Relaxed structures from a DFT study of F on C's site at the Si core of the 90° Shockley partial in SiC (F-43m)

They can include metastable forms and reference structures, such as a clean host or a free molecule. Learned potentials proposed many of the starting structures, and made any amorphous part.

The defect in the dipole's cell (C287FSi288, charge +2, net moment 1 μB), relaxed in r2SCAN:
576
Lattice="15.0888 -15.1411 0.0158 16.9147 15.1411 -0.0209 0 0 12.3218" pbc="T T T"
C 12.053 -10.41 0.012
Si 13.834 -9.775 0.01
C 8.44 -7.88 0.019
C 13.82 -7.878 0.009
Si 15.606 -7.253 0.007
Si 10.232 -7.234 0.014
C 15.64 -5.361 0.008
C 20.926 -5.386 0.006
C 10.254 -5.301 0.012
Si 22.698 -4.786 0.022
Si 6.589 -4.706 0.011
Si 12.078 -4.704 0.015
Si 17.431 -4.736 0.004
C 22.751 -2.903 0.024
C 27.841 -2.914 0.007
C 6.512 -2.807 0.007
C 12.166 -2.8 0.024
C 17.535 -2.846 0.002
Si 2.856 -2.203 0.005
Si 14.027 -2.193 0.011
C 2.61 -0.312 0.024
C 14.293 -0.306 0.005
Si 0.801 0.322 0
C 16.288 2.215 -0.003
C 27.269 2.16 0.005
Si 18.093 2.845 -0.006
Si 29.042 2.832 -0.006
C 18.158 4.734 0
C 23.551 4.681 0.029
C 12.876 4.778 0.003
Si 25.352 5.328 0.006
Si 14.642 5.39 0.001
Si 19.955 5.352 0.005
C 9.341 7.246 -0.005
C 14.637 7.261 0.005
C 19.965 7.251 0.003
Si 11.105 7.862 0.017
Si 16.401 7.891 -0.001
Si 21.752 7.88 0.008
C 11.079 9.719 0.046
C 16.357 9.776 -0.005
C 21.723 9.786 -0.003
Si 12.824 10.361 0.004
Si 18.118 10.406 -0.009
C 18.019 12.296 -0.018
Si 14.465 12.91 -0.019
Si 11.012 0.521 0.068
Si 23.548 2.754 0.065
Si 24.521 -2.322 0.17
C 25.056 -0.499 0.605
Si 8.845 0.72 0.629
C 26.589 -0.492 1.316
C 8.482 2.305 1.44
C 13.053 -12.933 1.546
Si 14.812 -12.294 1.549
C 14.738 -10.404 1.548
C 20.036 -10.378 1.531
Si 16.504 -9.771 1.546
C 16.49 -7.885 1.546
C 21.778 -7.89 1.539
Si 18.26 -7.252 1.544
Si 23.546 -7.291 1.55
C 18.29 -5.372 1.544
Si 20.066 -4.756 1.546
Si 9.339 -4.652 1.537
Si 14.769 -4.729 1.549
C 20.148 -2.873 1.54
C 9.341 -2.637 1.516
Si 16.699 -2.204 1.54
C 22.172 -0.384 1.489
C 16.94 -0.317 1.526
Si 18.77 0.31 1.498
Si 30.169 0.314 1.51
C 3.265 2.222 1.53
C 13.666 2.239 1.541
C 18.967 2.198 1.528
Si 20.802 2.801 1.533
Si 4.982 2.897 1.514
Si 15.451 2.862 1.538
Si 10.245 2.98 1.518
C 15.503 4.745 1.542
C 20.848 4.705 1.543
C 26.244 4.668 1.54
C 10.228 4.808 1.533
Si 6.696 5.4 1.512
Si 12.004 5.402 1.542
Si 17.284 5.371 1.54
C 17.288 7.26 1.541
Si 13.751 7.883 1.546
Si 19.067 7.884 1.54
C 13.71 9.755 1.548
C 19.028 9.78 1.535
Si 15.458 10.399 1.536
Si 20.801 10.411 1.534
C 15.365 12.283 1.523
Si 17.101 12.93 1.522
C 16.886 14.822 1.516
Si 11.129 -9.803 1.554
C 11.126 -7.879 1.552
Si 12.926 -7.25 1.551
Si 7.539 -7.244 1.56
C 23.54 -5.447 1.559
C 7.533 -5.304 1.554
C 12.958 -5.343 1.553
Si 25.289 -4.835 1.625
C 3.799 -2.829 1.55
C 14.873 -2.832 1.551
Si 21.924 -2.274 1.554
Si 26.962 -2.327 1.554
Si 5.567 -2.183 1.553
Si 11.304 -2.133 1.555
C 5.335 -0.287 1.586
C 11.721 -0.257 1.595
Si 3.464 0.336 1.556
Si 13.528 0.354 1.556
Si 26.27 2.726 1.552
Si 22.655 5.321 1.568
C 22.663 7.246 1.551
C 11.99 7.254 1.555
C 25.26 -2.994 1.715
C 24.386 2.106 1.657
Si 23.921 0.231 1.869
C 29.276 -0.334 3.01
Si 21.344 0.267 3.019
Si 27.399 0.266 2.963
Si 7.594 2.919 3.012
C 7.594 4.771 3.037
C 15.717 -12.927 3.087
Si 17.463 -12.287 3.089
C 12.049 -10.419 3.089
C 17.396 -10.405 3.085
Si 13.832 -9.78 3.087
Si 19.148 -9.764 3.079
C 8.438 -7.886 3.099
C 13.82 -7.883 3.088
C 19.132 -7.894 3.082
Si 15.605 -7.256 3.085
Si 20.894 -7.277 3.08
Si 10.23 -7.234 3.088
C 15.642 -5.364 3.086
C 20.902 -5.422 3.085
C 10.245 -5.291 3.081
Si 22.668 -4.846 3.092
Si 6.597 -4.713 3.099
Si 12.073 -4.701 3.091
Si 17.43 -4.737 3.083
C 22.674 -3.022 3.089
C 27.844 -2.901 3.102
C 6.526 -2.784 3.099
C 12.15 -2.791 3.099
C 17.533 -2.849 3.08
Si 8.359 -2.277 3.108
Si 2.851 -2.208 3.088
Si 14.025 -2.189 3.092
Si 19.327 -2.226 3.077
C 2.626 -0.314 3.082
C 14.295 -0.301 3.108
C 19.549 -0.338 3.056
F 9.44 0.122 3.052
Si 0.817 0.323 3.068
Si 16.12 0.33 3.083
Si 11.111 0.525 3.119
C 16.295 2.215 3.078
C 21.662 2.154 3.096
C 27.244 2.165 3.065
C 5.852 2.31 3.055
C 11.078 2.331 3.068
Si 18.099 2.841 3.073
Si 29.031 2.821 3.06
Si 12.853 2.918 3.081
C 18.161 4.732 3.079
C 23.547 4.678 3.13
C 12.868 4.772 3.084
Si 19.957 5.349 3.083
Si 25.351 5.322 3.088
Si 9.348 5.404 3.074
Si 14.64 5.386 3.083
C 9.338 7.25 3.081
C 14.633 7.258 3.085
C 19.966 7.25 3.081
Si 11.107 7.854 3.102
Si 16.399 7.889 3.081
Si 21.754 7.877 3.087
C 11.087 9.702 3.129
C 16.355 9.773 3.077
C 21.725 9.789 3.078
Si 12.823 10.363 3.094
Si 18.115 10.404 3.074
C 18.016 12.293 3.064
Si 14.46 12.919 3.055
Si 6.031 0.457 3.156
Si 23.536 2.754 3.186
Si 24.355 -2.348 3.267
C 23.843 -0.515 3.732
Si 8.068 0.444 4.322
C 22.305 -0.505 4.405
C 26.732 -0.379 4.547
C 8.469 2.259 4.538
C 13.038 -12.936 4.621
Si 14.806 -12.299 4.625
C 14.734 -10.408 4.628
C 20.038 -10.379 4.621
Si 11.147 -9.781 4.631
Si 16.501 -9.774 4.625
C 11.136 -7.869 4.626
C 16.487 -7.888 4.625
C 21.781 -7.892 4.617
Si 18.257 -7.257 4.621
Si 23.546 -7.282 4.637
Si 7.537 -7.25 4.643
Si 12.931 -7.246 4.626
C 18.285 -5.379 4.624
C 23.542 -5.431 4.644
C 7.533 -5.317 4.638
C 12.964 -5.344 4.624
Si 20.059 -4.77 4.623
Si 9.348 -4.683 4.635
Si 14.772 -4.729 4.625
C 20.134 -2.897 4.621
C 3.783 -2.844 4.63
C 14.879 -2.837 4.624
C 9.364 -2.729 4.638
Si 21.906 -2.331 4.611
Si 26.956 -2.27 4.632
Si 5.538 -2.185 4.641
Si 16.7 -2.204 4.621
Si 11.283 -2.147 4.644
C 5.205 -0.299 4.649
C 16.941 -0.318 4.62
Si 3.43 0.331 4.629
Si 18.75 0.314 4.602
Si 30.148 0.311 4.568
C 3.266 2.222 4.613
C 13.657 2.237 4.624
C 18.954 2.203 4.617
Si 20.782 2.815 4.622
Si 26.34 2.805 4.637
Si 4.988 2.896 4.611
Si 10.215 2.923 4.618
Si 15.448 2.858 4.621
C 15.501 4.742 4.622
C 20.841 4.715 4.628
C 26.279 4.711 4.623
C 10.219 4.774 4.611
Si 6.703 5.39 4.588
Si 11.993 5.386 4.63
Si 17.283 5.368 4.62
C 11.986 7.243 4.639
C 22.658 7.249 4.633
C 17.287 7.256 4.621
Si 13.749 7.876 4.628
Si 19.065 7.88 4.622
C 13.712 9.746 4.628
C 19.024 9.774 4.615
Si 15.457 10.399 4.616
Si 20.796 10.403 4.619
C 15.364 12.288 4.602
Si 17.101 12.931 4.601
C 16.887 14.824 4.58
Si 25.298 -4.824 4.684
C 25.275 -2.974 4.74
C 11.587 -0.246 4.691
Si 13.485 0.358 4.66
C 24.559 2.14 4.741
Si 22.648 5.331 4.651
Si 24.987 0.258 4.953
C 7.832 -0.305 6.007
Si 21.518 0.257 6.048
Si 8.305 -2.164 6.133
C 19.637 -0.341 6.102
C 29.359 -0.337 6.124
Si 27.565 0.265 6.081
C 5.883 2.247 6.139
C 21.694 2.155 6.138
Si 7.598 2.922 6.1
C 7.588 4.775 6.12
Si 9.347 5.396 6.15
C 18.021 12.297 6.147
Si 14.465 12.91 6.143
C 15.712 -12.926 6.165
Si 17.459 -12.286 6.165
C 12.053 -10.411 6.172
C 17.397 -10.4 6.163
Si 13.834 -9.776 6.17
Si 19.148 -9.747 6.155
C 8.44 -7.886 6.182
C 13.819 -7.878 6.168
C 19.138 -7.876 6.159
Si 15.605 -7.254 6.166
Si 20.906 -7.259 6.158
Si 10.236 -7.247 6.169
C 15.64 -5.361 6.167
C 20.926 -5.388 6.165
C 10.263 -5.328 6.159
Si 22.698 -4.787 6.183
Si 6.588 -4.713 6.179
Si 12.081 -4.713 6.164
Si 17.43 -4.736 6.163
C 22.75 -2.903 6.185
C 27.841 -2.914 6.168
C 6.512 -2.816 6.172
C 12.177 -2.811 6.156
C 17.535 -2.846 6.161
Si 2.859 -2.204 6.174
Si 14.032 -2.195 6.163
Si 19.338 -2.223 6.153
C 2.626 -0.312 6.176
C 14.306 -0.311 6.169
Si 0.809 0.323 6.155
Si 16.111 0.327 6.155
Si 6.042 0.358 6.175
C 16.289 2.214 6.161
C 27.268 2.159 6.166
C 11.088 2.357 6.159
Si 18.093 2.844 6.157
Si 23.547 2.752 6.227
Si 29.042 2.831 6.154
Si 12.844 2.914 6.166
C 18.158 4.733 6.162
C 23.55 4.679 6.191
C 12.873 4.773 6.167
Si 25.351 5.325 6.168
Si 14.639 5.387 6.165
Si 19.954 5.351 6.167
C 9.34 7.243 6.158
C 19.964 7.25 6.164
C 14.636 7.26 6.167
Si 11.104 7.859 6.181
Si 16.4 7.891 6.162
Si 21.751 7.878 6.17
C 11.078 9.718 6.208
C 16.357 9.776 6.158
C 21.722 9.782 6.16
Si 12.824 10.36 6.167
Si 18.119 10.407 6.156
Si 24.52 -2.323 6.331
Si 10.931 0.519 6.306
C 25.055 -0.499 6.766
Si 8.833 0.51 7.335
C 26.588 -0.491 7.477
C 9.404 -2.741 7.628
C 8.461 2.318 7.628
C 13.053 -12.932 7.706
Si 14.812 -12.293 7.707
C 14.738 -10.403 7.708
C 20.034 -10.37 7.685
Si 11.129 -9.804 7.715
Si 16.504 -9.77 7.705
C 11.127 -7.883 7.713
C 16.489 -7.884 7.705
C 21.778 -7.889 7.695
Si 12.925 -7.251 7.71
Si 18.26 -7.252 7.702
Si 23.546 -7.289 7.71
Si 7.541 -7.239 7.724
C 18.289 -5.371 7.704
C 23.54 -5.445 7.719
C 7.544 -5.302 7.713
C 12.958 -5.345 7.71
Si 20.065 -4.756 7.705
Si 9.36 -4.672 7.681
Si 14.768 -4.729 7.708
C 20.147 -2.873 7.7
C 3.816 -2.818 7.717
C 14.872 -2.834 7.708
Si 21.923 -2.273 7.714
Si 26.961 -2.326 7.715
Si 5.595 -2.157 7.731
Si 11.334 -2.15 7.691
Si 16.698 -2.204 7.7
C 22.172 -0.384 7.65
C 11.767 -0.294 7.745
C 16.945 -0.318 7.687
Si 3.464 0.343 7.714
Si 13.516 0.336 7.721
Si 18.772 0.31 7.659
Si 30.17 0.314 7.668
C 3.263 2.227 7.688
C 13.658 2.225 7.702
C 18.969 2.198 7.69
Si 26.27 2.726 7.713
Si 20.803 2.802 7.695
Si 4.979 2.906 7.668
Si 15.44 2.856 7.702
Si 10.211 2.961 7.688
C 15.5 4.74 7.703
C 20.849 4.707 7.705
C 26.244 4.666 7.702
C 10.224 4.801 7.699
Si 22.656 5.324 7.73
Si 6.698 5.398 7.662
Si 11.996 5.392 7.706
Si 17.281 5.37 7.702
C 11.989 7.249 7.717
C 22.665 7.249 7.712
C 17.29 7.26 7.702
Si 13.748 7.879 7.708
Si 19.069 7.888 7.702
C 13.71 9.753 7.71
C 19.035 9.785 7.698
Si 15.458 10.398 7.698
Si 20.812 10.424 7.699
C 15.365 12.282 7.685
Si 17.1 12.93 7.684
C 16.887 14.822 7.671
Si 25.289 -4.834 7.786
C 5.325 -0.266 7.758
C 24.387 2.106 7.818
C 25.26 -2.993 7.876
Si 23.921 0.231 8.03
C 9.112 -0.282 9.045
Si 27.4 0.267 9.123
C 15.713 -12.925 9.246
Si 17.458 -12.284 9.247
C 17.395 -10.402 9.244
Si 13.832 -9.778 9.249
Si 19.147 -9.759 9.236
C 19.132 -7.89 9.241
Si 15.605 -7.255 9.247
Si 20.894 -7.274 9.237
C 15.639 -5.363 9.248
C 20.902 -5.42 9.244
C 10.251 -5.3 9.243
Si 17.429 -4.737 9.245
C 17.53 -2.849 9.243
Si 2.854 -2.202 9.247
Si 19.325 -2.226 9.239
Si 8.593 -2.113 9.194
C 2.613 -0.309 9.236
C 19.549 -0.338 9.218
C 29.277 -0.334 9.169
Si 0.812 0.324 9.225
Si 16.122 0.327 9.243
Si 21.344 0.267 9.18
Si 10.885 0.356 9.243
C 11.026 2.243 9.219
C 16.296 2.214 9.237
C 27.245 2.165 9.226
C 5.824 2.352 9.222
Si 18.099 2.842 9.234
Si 29.032 2.822 9.221
Si 12.806 2.866 9.234
Si 7.576 2.955 9.166
C 12.851 4.741 9.244
C 18.164 4.736 9.239
C 7.585 4.8 9.202
Si 25.352 5.325 9.249
Si 9.346 5.41 9.231
Si 14.627 5.37 9.242
Si 19.961 5.357 9.244
C 14.629 7.248 9.246
C 9.338 7.256 9.242
C 19.976 7.263 9.242
Si 16.396 7.885 9.242
Si 21.769 7.9 9.247
C 16.355 9.771 9.238
C 21.758 9.828 9.238
Si 18.117 10.405 9.235
C 18.018 12.295 9.224
Si 14.459 12.919 9.216
C 12.05 -10.417 9.252
C 8.44 -7.884 9.261
C 13.819 -7.88 9.25
Si 10.232 -7.232 9.251
Si 22.667 -4.844 9.252
Si 12.075 -4.703 9.252
Si 6.645 -4.646 9.257
C 22.673 -3.02 9.25
C 27.844 -2.9 9.263
C 12.159 -2.801 9.26
C 6.641 -2.668 9.255
Si 14.025 -2.19 9.252
C 14.313 -0.306 9.265
Si 5.973 0.503 9.348
C 21.663 2.155 9.258
Si 23.537 2.755 9.347
C 23.548 4.68 9.291
Si 11.107 7.855 9.262
C 11.088 9.703 9.29
Si 12.823 10.363 9.255
Si 24.354 -2.347 9.428
C 23.843 -0.514 9.893
Si 8.078 0.508 10.324
C 22.305 -0.504 10.566
C 26.733 -0.379 10.708
Si 30.148 0.312 10.729
C 8.447 2.309 10.718
Si 10.21 2.921 10.745
Si 6.694 5.409 10.746
C 16.885 14.825 10.741
C 13.038 -12.935 10.783
Si 14.805 -12.298 10.787
C 14.734 -10.406 10.789
C 20.031 -10.364 10.787
Si 11.147 -9.778 10.794
Si 16.501 -9.773 10.787
C 11.135 -7.862 10.793
C 16.487 -7.887 10.787
C 21.778 -7.88 10.78
Si 18.257 -7.256 10.783
Si 23.546 -7.277 10.796
Si 7.54 -7.237 10.8
Si 12.93 -7.242 10.792
C 18.285 -5.378 10.785
C 23.542 -5.427 10.805
C 7.544 -5.3 10.798
C 12.961 -5.34 10.793
Si 20.059 -4.77 10.784
Si 25.298 -4.822 10.844
Si 9.355 -4.663 10.793
Si 14.77 -4.727 10.79
C 20.133 -2.897 10.782
C 3.798 -2.835 10.783
C 14.874 -2.835 10.791
C 9.396 -2.725 10.799
Si 21.905 -2.33 10.773
Si 26.956 -2.269 10.792
Si 5.559 -2.152 10.782
Si 11.295 -2.155 10.814
Si 16.697 -2.204 10.785
C 5.142 -0.282 10.815
C 11.618 -0.27 10.829
C 16.941 -0.318 10.783
Si 3.396 0.334 10.794
Si 13.474 0.349 10.792
Si 18.75 0.314 10.765
C 3.25 2.228 10.777
C 13.652 2.229 10.777
C 18.956 2.204 10.778
Si 20.783 2.818 10.782
Si 26.341 2.807 10.798
Si 4.966 2.914 10.771
Si 15.442 2.855 10.775
C 15.499 4.739 10.781
C 20.843 4.719 10.788
C 26.28 4.713 10.784
C 10.219 4.774 10.767
Si 22.65 5.337 10.811
Si 11.992 5.383 10.783
Si 17.283 5.368 10.779
C 11.987 7.241 10.798
C 17.289 7.257 10.781
C 22.663 7.258 10.793
Si 13.749 7.874 10.787
Si 19.069 7.885 10.781
C 13.712 9.745 10.788
C 19.032 9.779 10.775
Si 15.457 10.399 10.776
Si 20.806 10.416 10.775
C 15.363 12.288 10.762
Si 17.1 12.931 10.76
C 25.275 -2.972 10.9
C 24.56 2.142 10.902
Si 24.988 0.259 11.114
C 7.754 -0.308 12.031
Si 21.518 0.258 12.209
Si 27.565 0.265 12.242
Si 7.561 2.971 12.239
C 15.708 -12.926 12.33
Si 17.454 -12.284 12.33
C 17.396 -10.399 12.328
Si 19.146 -9.745 12.323
C 19.138 -7.874 12.325
Si 20.905 -7.256 12.323
Si 19.338 -2.223 12.314
Si 8.299 -2.141 12.262
C 19.636 -0.341 12.264
C 29.359 -0.337 12.286
Si 16.107 0.329 12.314
Si 6.004 0.362 12.308
C 21.694 2.155 12.299
C 5.871 2.255 12.298
C 11.102 2.366 12.306
Si 12.86 2.923 12.315
C 7.582 4.801 12.287
Si 9.351 5.402 12.303
